DFT results

amorphous indium gallium zinc oxide with an atomic ratio of In:Ga:Zn = 1:3:6, In atom (bonded to 5 O and 1 H; to 6 O without the defect; 2.09 Å from the defect) at an O vacancy holding two H (charge +2; as one H on metal and a hydroxyl; the missing O was bonded to 3 In and 1 Zn; nearest metals In at 2.2 Å, In at 2.4 Å, Zn at 2.5 Å, In at 3.1 Å and In at 3.2 Å); DFT (r2SCAN) (remark: such values missed their lab check, which had only other elements; a learned potential made the glass); ¹¹⁵In quadrupolar coupling constant C_Q 212 MHz; EFG asymmetry parameter η 0.17
reaction CH3OH* → CH3* + OH* on Ru(0001) precovered with 1.3 dmbd per nm², 1.59 nm² cell, dmbd: 2,3-dimethylbutadiene; harmonic transition-state theory on rev-vdW-DF2 (remark: this method missed its lab check on clean surfaces' barriers; only an estimate, as no saddle converged); log₁₀ of the forward rate constant kf (s⁻¹) at 200 °C 1.5; log₁₀ of the forward rate constant kf (s⁻¹) at 300 °C 3.5; log₁₀ of the forward rate constant kf (s⁻¹) at 400 °C 4.9; log10 of the reverse rate constant in s⁻¹ at 300 °C, per site at unit coverages -4.6; common logarithm of the reaction probability per surface collision from the gas phase at 300 °C, layer blocking not included -7.5
amorphous indium zinc oxide with an atomic In:Zn ratio of 1:2, Zn atom (bonded to 4 O at 1.95 to 1.98 Å), defect-free, melt-quenched sample 4; LAK on r2SCAN geometries (remark: such values missed their lab check; a learned potential made the glass); ⁶⁷Zn quadrupole coupling constant (C_Q) -10.2 MHz
am-Ga₂O₃, O atom (bonded to 2 Ga; 3.47 Å from the defect) at interstitial H (charge -1; as H on metal; nearest metals Ga at 1.5 Å, Ga at 2.2 Å, Ga at 2.7 Å, Ga at 2.8 Å and Ga at 2.9 Å); DFT (r2SCAN) (remark: such values missed their lab check; a learned potential made the glass; usually not the lowest form at this charge; the sign means little, as η is near 1); ¹⁷O quadrupolar coupling constant C_Q -5.47 MHz; EFG asymmetry parameter η 0.98
cation–anion co-doped tetragonal ZrO₂ (P42/nmc) with V on 3.12% of cation sites and N on 1.56% of anion sites, stress-free, Zr₃₁VO₆₃N SQS supercell, one configuration; HSE06 on r2SCAN+rVV10 geometries (remark: not checked against measurements); ΔE_HOMO relative to the polar Pca2_1 phase, aligned at the anions 0.08 eV; conduction-band offset relative to the polar Pca21 phase (anion-aligned) 0.41 eV
HfO2 (Pca21), Ta on Hf's site next to interstitial H, charge -3, spin 1/2, about C1 symmetry, nucleus: Ta with 1 H at 1.79 Å and 6 O at 2.11 to 2.35 Å, part of the defect and with the most spin; DD-PBE0 on HSE06 geometries (remark: transition-metal guests' couplings missed their lab check; the electron may be partly the host's own; the orbital term is left out, and may be large; the isotropic part lacks core polarization); ¹⁸¹Ta anisotropic hyperfine parameter b (A∥ = a + 2b) 49.7 MHz
P substituting for Mo at the coincidence interface of tetragonal MoSi₂(110) with β-Si₃N₄(0001), substituting for Mo 1.0 Å from the interface plane, one solute atom per 0.53 nm², matched at 3:1 surface cells, rotated by 29.9°, Si₃N₄ strained by 3.1% and 2.8%; DFT (r2SCAN) (remark: not checked against measurements; an idealized interface, with no sites tried inside the Si3N4); segregation energy relative to a substitutional site in bulk MoSi₂ (negative = favorable segregation) -4.73 eV
amorphous indium gallium oxide with an atomic In:Ga ratio of 1:1, O atom (bonded to 3 Ga; 2.65 Å from the defect) at interstitial H (charge -1; as a hydroxyl; nearest metals Ga at 2.4 Å, In at 2.7 Å, In at 2.8 Å, Ga at 3.0 Å and Ga at 3.1 Å); HSE06 on r2SCAN geometries (remark: such values missed their lab check; a learned potential made the glass; it may ionize in a larger cell; metals trap two of the electrons, and in HSE06 such forms are almost never as stable as charge +1); ¹⁷O quadrupolar coupling constant C_Q 5.06 MHz
low-cristobalite SiO₂(101) (single-silanol coverage: 4.9 nm⁻²), band of the O-H stretch of weakly hydrogen-bonded OH bonded to Mg and Si (one mode per cell) at the reacting site after the step Mg-O-H* + Hf(NMe2)4 → Mg-O-Hf(NMe2)3* + HNMe2 (earlier: MgCp2 binds at O-H and loses Cp as CpH, then H2O replaces the grafted group's Cp with OH, releasing CpH), computational cell 1.6 nm² in area; r2SCAN+rVV10 (remark: such values missed their lab check in r2SCAN+rVV10; the product may have lower forms); harmonic frequency 3658 cm^-1; vibrational wavenumber in the harmonic approximation with hydrogen exchanged for deuterium 2664 cm^-1
(2×1) Ge(100) with Cl on every dimer atom, one each, etch step Br(g) → Br (on the site's own Ge), with none of the surface's bonds parted (the first reaction of Br• near the Ge-Ge dimer bond of (*Ge)2(*GeCl)GeCl), periodic surface cell, 1.28 nm² in area; HSE06-D3(BJ)//r2SCAN+rVV10 with a ωB97M-V cluster correction (remark: not checked against measurements; without the halogen atom's spin-orbit coupling); reactant adsorption energy before reaction (negative means binding) -0.14 eV
SiH₂I₂* → SiHI₂* + H* on the Si-terminated TaSi₂(10-12) surface with 3.9 N(CH₃)₂/nm² preadsorbed, slab area 1.53 × 10⁻¹⁴ cm² per cell; harmonic transition-state theory on rev-vdW-DF2 (remark: this method missed its lab check on clean surfaces' barriers; the layer rearranges into a higher form than its reference, and a lower one may exist; the barrier may be far too high, as the top wasn't joined to the reactant; any barrier to entering the layer is left out; no saddle, as the path falls straight to the products); common logarithm of the reaction probability per surface collision from the gas phase at 300 °C, layer blocking not included -6.4
bare Co(0001), surface Co atom (bonded to 9 Co, and to C and Co of the adsorbate; level with the adsorbate-free surface's top heavy atom; one of 3 alike) beside the adsorbed product of the step CCTBA → CO* + C11H10Co2O5* (CCTBA dissociates at its Co-C bond), coverage 1.19 per nm²; r2SCAN ΔSCF on r2SCAN+rVV10 geometries (remark: its lab check passed, but had no case like this; its calibration, in a metal, may not carry over; the product may have lower forms; about the mean of a spin-split line); BE(Co 2p3/2) relative to the Fermi edge with single-line experimental calibration 778.42 eV
bare GaAs(110), surface As atom (bonded to 3 Ga, and to Al of the adsorbate; 0.2 Å below the adsorbate-free surface's top heavy atom) beside intact adsorbed AlMe3, coverage 0.74 per nm²; r2SCAN+rVV10; minimum bond distance r_min(As–Ga) 2.43 angstrom; largest bonded As–Ga distance 2.51 angstrom; substrate–adsorbate bond distance d(As–Al) 2.53 angstrom
amorphous In-Ga-Zn oxide (In:Ga:Zn = 2:1:2), O atom (bonded to 1 In and 2 Zn; 2.81 Å from the defect) at an O vacancy holding two H (charge +2; as one H on metal and a hydroxyl; the missing O was bonded to 2 In and 1 Zn; nearest metals In at 1.8 Å, Zn at 2.5 Å, Zn at 2.7 Å, In at 2.8 Å and Zn at 3.2 Å); DFT (r2SCAN) (remark: such values missed their lab check; a learned potential made the glass; the structure isn't a minimum in HSE06; includes a lasting rearrangement of the glass); ¹⁷O quadrupolar coupling constant C_Q 5.41 MHz; EFG asymmetry parameter η 0.25
Mn replacing Al at the coincidence-site interface joining the (110) face of NiAl to a graphene bilayer, solute replacing Al at its most open site, area per solute 1.04 nm², 9:20 surface unit-cell matching, misorientation 30°, graphene ε = 0.8% / -1.2%; r2SCAN+rVV10 (remark: not checked against measurements; an idealized interface, with no sites tried inside the graphene); segregation energy relative to a substitutional site in bulk NiAl (negative = favorable segregation) 0.06 eV
amorphous indium gallium zinc oxide with an atomic ratio of In:Ga:Zn = 2:1:3, O atom (neighbours Zn at 1.88 Å (which has 3 O), In at 2.07 Å (5 O), In at 2.15 Å (5 O), Zn at 2.22 Å (5 O)), defect-free, melt-quenched sample 3; DFT (r2SCAN) (remark: not checked against measurements; a learned potential made the glass); initial-state ΔBE(O 1s) vs. the O mean in the defect-free film 0.32 eV
Si-Ge bond oxidation by H₂O₂ + NH₃ in water (SiGe, cluster model Si(GeH₃)₂(OH)-GeH₃), 3 extra explicit H2O, preassociated etchant at 1 mol/L, multistep oxidation; ωB97M-V/SMD//B3LYP-D4 (remark: this method missed its lab check; the change with temperature is unreliable; ωB97M-V's barriers for Ge and SiGe are far above those from measured etch rates); Gibbs free energy barrier at 80 °C (largest rise from the reactants or any preceding minimum) 80.6 kJ mol⁻¹; lg(k/s⁻¹) per bond from Eyring theory at 80 °C and c(preassociated etchant) = 1 mol/L 0.9
chd* → cyclo[CH₂CHCHCHCHCH]* + H* on Mo(110) at an Cl precoverage of 8.0 nm⁻², 1.12 nm² cell, chd: 1,3-cyclohexadiene; harmonic transition-state theory on optB88-vdW//rev-vdW-DF2 (remark: the same calculation in rev-vdW-DF2 missed its lab check on clean surfaces' barriers; the barrier may be too low, as DFT didn't follow the whole path; may be too fast, as any rise to the separated fragments isn't counted); log₁₀ of the forward rate constant kf (s⁻¹) at 200 °C 0.3; log₁₀ of the forward rate constant kf (s⁻¹) at 300 °C 2.4; log₁₀ of the forward rate constant kf (s⁻¹) at 400 °C 3.8; common logarithm of the reaction probability per surface collision from the gas phase at 300 °C, layer blocking not included -9.2
Si-I, substitutional In dopant paired with a substitutional S dopant, lowest-energy structure taken separately for each charge; DD-r2SCAN; relaxation volume in charge state +1 with the Fermi level at the valence band maximum 10.5 Å3; relaxation volume (charge state +1, electron reservoir at the CBM) 7.8 Å3; sensitivity of the defect formation energy to biaxial tensile strain in the (001) plane, charge state +1, electron chemical potential at the VBM -82 meV/%; lowest slope of formation energy vs. tensile strain among defect orientations, uniaxial stress along [110], charge +1, Fermi level at the valence band maximum -41 meV/%; strain coefficient of the formation energy (tension positive) for uniaxial loading along [110] with free lateral relaxation, most positive over orientations, charge +1, Fermi level at EV -36 meV/%
amorphous indium zinc oxide with an atomic In:Zn ratio of 2:1, O atom (bonded to 2 In and 2 Zn at 1.91 to 2.24 Å), defect-free, melt-quenched sample 7; r2SCAN with semicore states (remark: such values missed their lab check; a learned potential made the glass); ¹⁷O quadrupolar coupling constant C_Q 2.39 MHz
amorphous gallium zinc oxide with an atomic Ga:Zn ratio of 1:1, Ga atom (bonded to 4 O; 3.46 Å from the defect) at an O vacancy (charge 0; the missing O was bonded to 2 Ga and 1 Zn; nearest metals Ga at 1.6 Å, Zn at 1.7 Å, Ga at 2.8 Å, Zn at 3.0 Å and Ga at 3.2 Å); LAK on r2SCAN geometries (remark: such values missed their lab check; a learned potential made the glass); ⁷¹Ga quadrupolar coupling constant C_Q 16.9 MHz
zinc blende AlN with Mg on 25% of the cation sites and W on 8.33% of the cation sites, stress-free, one quasi-random Al32Mg12W4N48 cell; DFT-PBEsol (remark: not checked against measurements); energy relative to the wurtzite phase 0.1 meV per formula unit
a-InGaZnO₄ obtained at a quenching rate of 270 K ps⁻¹, O atom (bonded to 1 In, 1 Ga and 1 Zn; 3.08 Å from the defect) at interstitial H (charge +1; as a hydroxyl; nearest metals Zn at 2.3 Å, Zn at 2.5 Å, Ga at 2.7 Å, Ga at 3.0 Å and In at 3.0 Å); LAK on r2SCAN geometries (remark: such values missed their lab check; a learned potential made the glass); ¹⁷O quadrupolar coupling constant C_Q 3.97 MHz
amorphous indium gallium zinc oxide with an atomic ratio of In:Ga:Zn = 3:1:1, O atom (neighbours Ga at 1.82 Å (which has 4 O), Zn at 1.97 Å (4 O), In at 2.11 Å (5 O)), defect-free quenched configuration #7, spectral broadening 1 eV, measured ZnO peak used as the energy calibration standard; r2SCAN with half a core hole (remark: not checked against measurements; a learned potential made the glass); O K-edge XAS peak cross-section (1st of 2 peaks) 1.16 Mb; cross section at the 2nd of 2 maxima in the O K-edge NEXAFS 0.64 Mb
a shorted capacitor of polar (Pca21) Hf0.5Zr0.5O2 (001) between W(110) electrodes, 8 cation planes thick, ordered alloy, bcc W strained to fit the film, single domain, polarization counted from cubic fluorite, with Ge in place of all the outermost cations at its top interface, polarized toward the top interface; r2SCAN+rVV10 (remark: not checked against measurements; an interface reacted); internal electric field along the film normal (positive along the polarization) -0.7 MV/cm
amorphous In-Ga oxide (In:Ga = 2:1), Ga atom (bonded to 5 O; 3.36 Å from the defect) at an O vacancy (charge 0; the missing O was bonded to 2 In and 2 Ga; nearest metals Ga at 1.6 Å, In at 2.1 Å, Ga at 2.2 Å, In at 2.4 Å and Ga at 3.4 Å); LAK on r2SCAN geometries (remark: such values missed their lab check; a learned potential made the glass; the structure isn't a minimum in HSE06); ⁷¹Ga quadrupolar coupling constant C_Q 7.6 MHz
rhombohedral AlLaO₃, N substitutional on O paired with the H interstitial, charge 0, atom: N with 1 H at 1.01 Å, 2 Al at 1.96 Å and 4 La at 2.49 to 3.00 Å, part of the defect; PBEsol ΔSCF on r2SCAN geometries (remark: such values missed their lab check); N 1s binding energy minus that of nitrogen substituting for oxygen in charge state -1 1.67 eV
w-AlN, B substitutional on Al paired with a N vacancy defect, charge +2, spin 1/2, about Cs symmetry, nucleus: N with 4 Al at 1.83 to 1.93 Å, 3.12 Å from the atom with the most spin, mean of 2 alike; hybrid DFT (HSE06); p-projected spin magnetization within the atom's PAW sphere 0.017 electrons
zinc-blende AlAs (F-43m), O substitutional on As paired with a Si substitutional on Al, charge 0, C3v symmetry, local vibrational mode: the 5th highest of 8, shared by the defect's O and Si, in a phonon gap; DFT (r2SCAN) (remark: its lab check passed, but had no case like this); harmonic vibrational frequency 298 cm^-1; ω_harm (¹⁶O→¹⁸O at defect O) 292 cm^-1; harmonic vibrational frequency with silicon-30 substituted for the defect's silicon-28 atom 295 cm^-1
hydroxylated monoclinic ZrO2(-111), with 4.5 bridging OH per nm², Hf atom (in C6H17HfN2O; bonded to 2 N and O, and to 2 O of the surface) of the adsorbed product of the step O-Hf(NEtMe)3* + H2O → O-Hf(NEtMe)2(OH)* + HNEtMe (earlier: Hf(NEtMe)4 binds at O-H and loses NEtMe as HNEtMe), coverage 0.75 per nm²; HSE06 ΔSCF on r2SCAN+rVV10 geometries (remark: not checked against measurements; the product may have lower forms; less sure for a transition metal in a compound); Hf 4f7/2 core-level shift with respect to Hf bound to 4 N in gas-phase TEMAH 0.18 eV
HfZrO4 (Pc), Ga on Hf's site next to N on O's site, polar orthorhombic phase, Hf and Zr in alternate (001) planes, charge -1, spin 1/2, on the O site with 2 Hf and 1 Zr at a mean 2.11 Å, about C1 symmetry, nucleus: Ga with 1 N at 1.95 Å and 5 O at 2.00 to 2.15 Å, part of the defect, 1.95 Å from the atom with the most spin; hybrid DFT (HSE06) (remark: this charge is never the stable one; the isotropic part lacks core polarization); ⁶⁹Ga isotropic hyperfine coupling -170 MHz; axial hyperfine coupling constant b of ⁶⁹Ga (with A∥ = a + 2b) 2.67 MHz
H_i near the m-ZrO₂(001)/a-SiO₂ interface, d = 1.5 Å from interface 1 into a-SiO₂, bonding: 1 O (q = +1), 1 Si (q = -1); HISS (remark: one site in one model; includes a wider rearrangement of the stack; not converged with the cell's size; its depth differs with its charge; the same calculation in HSE06 missed its lab check); Et − EV (+1/-1, m-ZrO₂) 4.99 eV